At the RPBE ΔSCF on r2SCAN+rVV10 geometries level, a surface Ru atom (bonded to 9 Ru, and to Xe of the adsorbate; level with the adsorbate-free surface's top heavy atom) beside reacted XeF2 (split into Xe (on Ru) and 2 × F (on Ru)) on bare Ru(0001) surface (adsorbed at an areal density of 0.99/nm²) (remark: its lab check passed, but had no case like this; other products may be lower) shows a BE(Ru 3d5/2) relative to the Fermi edge with single-line experimental calibration of 279.63 eV and a ruthenium 3d5/2 core-electron binding energy shift (ΔCEBE) from the same level in the substrate of -0.36 eV.